Calculated properties

CdTeSe2 (C2/m) | LDA | atomic volume: 24.7 Å^3/atom
CdGeP2 (R3m) | r2SCAN | density: 4.426 g/cc | avg. NN distance rNN: 2.363 angstrom | cell length a: 4.028 angstrom | c lattice constant: 19.79 angstrom | mean bond length at the Cd site for 4-fold coordination: 2.507 angstrom; vs experiment: CdGeP2 (chalcopyrite, I-42d): density 4.48 g/cm³